First-principles data

At the r²SCAN on HSE06 geometries level, the H-O pair (Hᵢ–Oᵢ) in m-ZrO₂ (charge 0, spin 1/2, about C1 symmetry, nucleus: O with 3 Zr at 2.04 to 2.13 Å, 2.38 Å from the atom with the most spin) (remark: this charge is never the stable one) shows an eQV_zz/h at the ¹⁷O nucleus of 0.83 MHz and a local spin population from Voronoi analysis of 0.081 electrons.
At the HSE06 hybrid DFT level, a substitutional Ti impurity at the Hf site (Ti_Hf) in monoclinic HfO₂ (charge -2, spin 1, about C1 symmetry, nucleus: O with 3 Hf at 2.10 to 2.18 Å and 1 Ti at 2.25 Å, 2.25 Å from the atom with the most spin) (remark: the sign means little, as η is near 1) shows an eQV_zz/h at the ¹⁷O nucleus of -0.65 MHz and an EFG asymmetry parameter η of 0.91.
At the r²SCAN on HSE06 geometries level, a Zr-site vacancy (V_Zr) in ordered Hf₀.₅Zr₀.₅O₂ (space group Pc, No. 7) (polar orthorhombic phase, Hf and Zr in alternate (001) planes, charge -1, spin 1/2, about C1 symmetry, nucleus: O with 1 O at 1.32 Å and 1 Hf at 2.39 Å, part of the defect and with the most spin) (remark: the state is in doubt) shows an eQV_zz/h at the ¹⁷O nucleus of 16.4 MHz and a local spin population from Voronoi analysis of 0.579 electrons.
According to PBEsol on HSE06 geometries, the N-vacancy pair (N_O–V_O) in hafnon (HfSiO₄) (charge +2, spin 1/2, about Cs symmetry, nucleus: O with 1 Si at 1.63 Å and 2 Hf at 2.12 to 2.30 Å, 2.71 Å from the atom with the most spin, mean of 2 alike) (remark: the sign means little, as η is near 1) has an eQV_zz/h at the ¹⁷O nucleus of -2.43 MHz.
At the r²SCAN on HSE06 geometries level, the F-vacancy pair (F_O–V_Ga) in monoclinic Ga₂O₃ (charge 0, spin 1, on the Ga site with 4 O at a mean 1.84 Å and the O site with 3 Ga at a mean 1.91 Å, about C1 symmetry, nucleus: O with 3 Ga at 1.87 to 2.01 Å, 3.18 Å from the atom with the most spin) (remark: the sign means little, as η is near 1) shows an eQV_zz/h at the ¹⁷O nucleus of -5.05 MHz.
According to r²SCAN on HSE06 geometries, a lanthanum–oxygen divacancy (V_La–V_O) in A-type La₂O₃ (charge -2, spin 1/2, on the O site with 4 La at a mean 2.39 Å, about Cs symmetry, nucleus: O with 6 La at 2.61 to 2.81 Å, 6.52 Å from the atom with the most spin, mean of 2 alike) has an eQV_zz/h at the ¹⁷O nucleus of 0.43 MHz and a local spin population from Voronoi analysis of 0.009 electrons.
At the r²SCAN on HSE06 geometries level, the As-B pair (As_Si–B_Si) in alpha-quartz SiO₂ (space group P3₂21, No. 154) (charge +1, spin 1/2, about C1 symmetry, nucleus: O with 1 B at 1.45 Å and 1 Si at 1.65 Å, 2.2 Å from the atom with the most spin) (remark: HSE06, which gave the structure, may spread the hole too far) shows an eQV_zz/h at the ¹⁷O nucleus of 7.96 MHz and a local spin population from Voronoi analysis of 0.368 electrons.
According to r²SCAN on HSE06 geometries, the Mg-vacancy pair (Mg_Al–V_O) in corundum (Al₂O₃) (charge 0, spin 1/2, about C1 symmetry, nucleus: O with 4 Al at 1.87 to 1.98 Å, 3.26 Å from the atom with the most spin) has an eQV_zz/h at the ¹⁷O nucleus of 2.47 MHz and a local spin population from Voronoi analysis of 0.047 electrons.
According to HSE06 hybrid DFT, interstitial N in wurtzite ZnO (space group P63mc) (charge +2, spin 1/2, about Cs symmetry, nucleus: O with 4 Zn at 1.93 to 1.97 Å, 2.71 Å from the atom with the most spin, mean of 2 alike) (remark: this charge is never the stable one; the sign means little, as η is near 1) has an eQV_zz/h at the ¹⁷O nucleus of -1.88 MHz and an EFG asymmetry parameter η of 0.97.
At the r²SCAN on HSE06 geometries level, Tc on Ga's site in InGaZnO4 (space group P2/m) (Ga and Zn ordered in rows, charge +3, spin 1/2, about Cs symmetry, nucleus: O with 1 Tc at 1.84 Å and 3 In at 2.34 to 2.38 Å, 1.84 Å from the atom with the most spin) shows an eQV_zz/h at the ¹⁷O nucleus of 2.62 MHz and a local spin population from Voronoi analysis of 0.080 electrons.
According to r²SCAN on HSE06 geometries, a Ti-site vacancy (V_Ti) in rutile TiO₂ (charge 0, spin 1, about C1 symmetry, nucleus: O with 3 Ti at 1.93 to 2.05 Å, 2.65 Å from the atom with the most spin) (remark: the state is in doubt) has an eQV_zz/h at the ¹⁷O nucleus of 1.41 MHz and a local spin population from Voronoi analysis of 0.025 electrons.
At the r²SCAN on HSE06 geometries level, Y on In's site in bixbyite In2O3 (space group Ia-3) (charge +1, spin 1/2, on the In site with 6 O at a mean 2.19 Å, about C2 symmetry, nucleus: O with 3 In at 2.15 to 2.26 Å, with the most spin, mean of 2 alike) shows an eQV_zz/h at the ¹⁷O nucleus of -6.35 MHz and a local spin population from Voronoi analysis of 0.418 electrons.
According to r²SCAN on HSE06 geometries, the C-C pair (C_N–C_N) in sinoite (Si₂N₂O) (charge +1, spin 1/2, about C1 symmetry, nucleus: O with 2 Si at 1.59 to 1.63 Å, 2.77 Å from the atom with the most spin) (remark: this charge is never the stable one) has an eQV_zz/h at the ¹⁷O nucleus of -4.60 MHz and a local spin population from Voronoi analysis of 0.028 electrons.